Formula	Space group	Theory	Result
Sc6RuZn5	Cmmm	r²SCAN	plasma frequency 3.45 eV; rms Fermi velocity 3.57 ×10⁵ m/s; resistivity times mean free path 15.8 ×10⁻¹⁶ Ω m²; lowest plasma frequency 3.27 eV; highest plasma frequency 3.67 eV; resistivity times mean free path along best axis 13.8 ×10⁻¹⁶ Ω m²
Hf4IrCu3	Pmmm	r²SCAN	electrons per atom (filled shells, Hf 5d) 3.2; band centre from the Fermi level (filled shells, Hf 5d) -2.54 eV; electrons per atom (filled shells, Ir 5d) 7.9; band centre from the Fermi level (filled shells, Ir 5d) -3.63 eV; electrons per atom (filled shells, Cu 3d) 9.6; band centre from the Fermi level (filled shells, Cu 3d) -3.47 eV
orthorhombic Zr₆Bi₂Te (zirconium bismuth telluride)	Amm2	r²SCAN	plasma frequency 2.26 eV; rms Fermi velocity 2.51 ×10⁵ m/s; resistivity times mean free path 26.3 ×10⁻¹⁶ Ω m²; lowest plasma frequency 2.18 eV; highest plasma frequency 2.39 eV; resistivity times mean free path along best axis 24.9 ×10⁻¹⁶ Ω m²
orthorhombic Nb-V-W compound NbVW₁₄	Cmmm	r²SCAN	mean Bader charge (Nb) 0.79 e; mean Bader charge (V) 0.87 e; mean Bader charge (W) -0.12 e
orthorhombic Cu-In compound CuIn	Cmcm	r²SCAN	resistivity times mean free path along worst axis 9.79 ×10⁻¹⁶ Ω m²
rhombohedral Y-Co-Ni compound Y₃Co₇Ni₂	R-3m	r²SCAN	magnetisation 0.66 T; spin polarisation at Fermi level -50 %
hexagonal LaAgSi (lanthanum silver silicide)	P6₃mc	r²SCAN	field gradient Vzz (La) -1.51 ×10²¹ V/m²; field gradient's asymmetry (La) 0.00; quadrupole coupling size (La) 7.54 MHz; highest NQR line (La) 1.61 MHz; field gradient Vzz (Ag) 20.2 ×10²¹ V/m²; field gradient's asymmetry (Ag) 0.00
triclinic Ba₁₀CaCu₁₅O₃₅Y₄	P-1	r²SCAN	net moment 0.0 μB/atom